{"compound": "MgZnSSe", "space_group": "P3m1", "method": "GGA-PBEsol", "mass per unit volume [g/cm³]": 3.708, "mean nearest-neighbour (NN) spacing [Å]": 2.419, "lattice parameter a [Å]": 3.973, "c-axis lattice parameter [Å]": 6.576, "⟨d⟩ from the Mg site to its 4 NNs [Å]": 2.489}